Task: estimate the r2SCAN+rVV10 result for the CaF2 (111) (fluorite structure)–Fe (110) interface (remark: this method failed a lab check: a work of adhesion's change between two substrates).
Answer: interfacial cleavage energy 0.49 J/m2, work of adhesion W_ad (at most 2γ_metal) 0.49 J/m2 and Young's contact angle 146 °

Q: What does r2SCAN+rVV10 give for the cubic BaSe (100)/cubic LuNiSb (110) interface?
A: The work of separation (WoS) is 0.75 J/m2, the closest atomic contact across the interface is 2.53 Å and the interface dipole is -1.54 eV.

Task: estimate the r2SCAN+rVV10 result for the Li3PO4 (010) (lithiophosphate structure)–Ag (111) interface (remark: this method failed a lab check: a work of adhesion's change between two substrates).
Answer: interfacial cleavage energy 0.53 J/m2, work of adhesion W_ad (at most 2γ_metal) 0.53 J/m2 and Young's contact angle 125 °

Q: What does r2SCAN+rVV10 give for P-4m2 AlGaAs2(100) [zincblende (110)] on I-42m Cu2ZnSiTe4(001)?
A: The work of separation (WoS) is 0.51 J/m2, the closest atomic contact across the interface is 2.33 Å and the interface dipole is 0.04 eV.

Q: What does r2SCAN+rVV10 give for the tetragonal IrO2 (110)/orthorhombic Ru4Si3 (001) interface?
A: The work of separation (WoS) is 2.91 J/m2, the closest atomic contact across the interface is 1.64 Å and the V_CPD is 1.55 eV.

Q: What does r2SCAN+rVV10 give for the cubic GaP (110)/cubic BN (110) interface?
A: The work of separation (WoS) is 0.36 J/m2, the closest atomic contact across the interface is 1.83 Å and the interface dipole is -0.59 eV.

Task: estimate the r2SCAN+rVV10 result for the cubic Ir (111)/tetragonal BaS3 (100) interface (remark: this method failed a lab check: work of separation).
Answer: work of separation (WoS) 2.00 J/m2

Q: What does r2SCAN+rVV10 give for the TiC (001) (rock salt structure)–Ag (001) interface?
A: The interfacial cleavage energy is 1.61 J/m2, the work of adhesion W_ad (at most 2γ_metal) is 1.61 J/m2, the Young's contact angle is 76 ° and the equilibrium interface separation d_eq is 2.34 Å.

Task: estimate the r2SCAN+rVV10 result for the hexagonal Er (10-11)/cubic KHgF3 (110) interface (remark: this method failed a lab check: work of separation).
Answer: work of separation (WoS) 5.55 J/m2

Q: What does r2SCAN+rVV10 give for the cubic Cu (100)/tetragonal Ti4O5 (001) interface?
A: The work of separation (WoS) is 1.80 J/m2, the closest atomic contact across the interface is 2.35 Å and the V_CPD is 2.54 eV.

Q: What does r2SCAN+rVV10 give for the cubic ScB12 (110)/tetragonal InGaAs2 (100) [zincblende (110)] interface (remark: this method failed a lab check: work of separation)?
A: The work of separation (WoS) is 2.03 J/m2.

Task: estimate the r2SCAN+rVV10 result for the hexagonal NbB2 (10-11)/hexagonal Mg (0001) interface.
Answer: work of separation (WoS) 2.02 J/m2, closest atomic contact across the interface 2.32 Å and V_CPD 0.55 eV

Task: estimate the r2SCAN+rVV10 result for the orthorhombic ZrPtGe (100)/tetragonal HfO2 (001) interface (remark: this method failed a lab check: work of separation).
Answer: work of separation (WoS) 2.40 J/m2

Q: What does r2SCAN+rVV10 give for the cubic Nb3Te (100)/tetragonal YSi2 (001) interface?
A: The work of separation (WoS) is 3.16 J/m2, the closest atomic contact across the interface is 2.46 Å and the V_CPD is -0.72 eV.

Task: estimate the r2SCAN+rVV10 result for the hexagonal Hf5Al3N (10-11)/cubic YH2 (111) interface.
Answer: work of separation (WoS) 1.77 J/m2, closest atomic contact across the interface 2.01 Å and V_CPD 0.56 eV

Task: estimate the r2SCAN+rVV10 result for the orthorhombic Mg2SiO4 (010)/tetragonal HgCdTe2 (100) [zincblende (110)] interface.
Answer: work of separation (WoS) 0.71 J/m2, closest atomic contact across the interface 2.13 Å and interface dipole -0.13 eV

Task: estimate the r2SCAN+rVV10 result for the PtSi (111) (MnP structure)–Sn (100) interface.
Answer: interfacial cleavage energy 1.68 J/m2, work of adhesion W_ad (at most 2γ_metal) 1.19 J/m2, Young's contact angle 0 ° and equilibrium interface separation d_eq 1.79 Å

Task: estimate the r2SCAN+rVV10 result for the hexagonal MoP (10-11)/tetragonal La2BiO2 (101) interface.
Answer: work of separation (WoS) 1.62 J/m2, closest atomic contact across the interface 2.12 Å and V_CPD 0.85 eV

Task: estimate the r2SCAN+rVV10 result for the tetragonal Ba2HfS4 (001)/cubic CsHgF3 (100) interface.
Answer: work of separation (WoS) 1.38 J/m2, closest atomic contact across the interface 2.38 Å and interface dipole -1.29 eV

Task: estimate the r2SCAN+rVV10 result for the cubic YPt3 (111)/trigonal Se (10-10) interface (remark: this method failed a lab check: work of separation).
Answer: work of separation (WoS) 1.89 J/m2

Task: estimate the r2SCAN+rVV10 result for the cubic TbMg (100)/cubic SrTiO3 (100) interface (remark: this method failed a lab check: work of separation).
Answer: work of separation (WoS) 3.94 J/m2

Task: estimate the r2SCAN+rVV10 result for the hexagonal GaN (0001)A/hexagonal BN (0001) interface.
Answer: work of separation (WoS) 0.60 J/m2, closest atomic contact across the interface 1.58 Å and interface dipole -0.47 eV

Task: estimate the r2SCAN+rVV10 result for the tetragonal HfO2 (100)/cubic CdS (110) interface.
Answer: work of separation (WoS) 0.74 J/m2, closest atomic contact across the interface 2.20 Å and interface dipole -1.11 eV

Task: estimate the r2SCAN+rVV10 result for Cmcm TiSi2(021) on Fd-3m La2Hf2O7(110) (remark: this method failed a lab check: work of separation).
Answer: work of separation (WoS) 0.85 J/m2

Task: estimate the r2SCAN+rVV10 result for F-43m ZnSe(110) on I-42d ZnSnAs2(110).
Answer: interfacial separation energy per unit area 1.25 J/m2, minimum atom–atom separation across the interface 2.41 Å and interface dipole 0.08 eV

Q: What does r2SCAN+rVV10 give for the tetragonal Ta2Se (001)/orthorhombic ZnSb (010) interface (remark: this method failed a lab check: work of separation)?
A: The work of separation (WoS) is 0.36 J/m2.

Task: estimate the r2SCAN+rVV10 result for the N-ended Ta2N (−12−11) (ε-Fe2N structure)–Sb (0001) interface.
Answer: interfacial cleavage energy 1.18 J/m2, Young's contact angle 0 ° and equilibrium interface separation d_eq 1.69 Å

Q: What does r2SCAN+rVV10 give for the triclinic CaGe2O5 (010)/cubic K2Pt (111) interface?
A: The work of separation (WoS) is 0.65 J/m2, the closest atomic contact across the interface is 2.50 Å and the interface dipole is 1.89 eV.

Task: estimate the r2SCAN+rVV10 result for the orthorhombic Cu3Al (100)/SiO2 (101) [I-42d] interface (remark: this method failed a lab check: work of separation).
Answer: work of separation (WoS) 0.92 J/m2

Task: estimate the r2SCAN+rVV10 result for a stack of two PdCl2 monolayers.
Answer: reversible work of separation per unit interface area 0.26 J/m2, shear stiffness 24.4 GPa/nm and interlayer gap measured between outermost atom centers 2.593 Å

Q: What does r2SCAN+rVV10 give for the cubic CaF2 (110)/trigonal SrMg2Sb2 (10-11) interface?
A: The work of separation (WoS) is 0.64 J/m2, the closest atomic contact across the interface is 1.95 Å and the interface dipole is -1.59 eV.

Task: estimate the r2SCAN+rVV10 result for P-31m CdAs2O6(10-10) on I-43d Bi4Ge3O12(100).
Answer: work of separation (WoS) 0.99 J/m2, closest atomic contact across the interface 1.83 Å and interface dipole 0.37 eV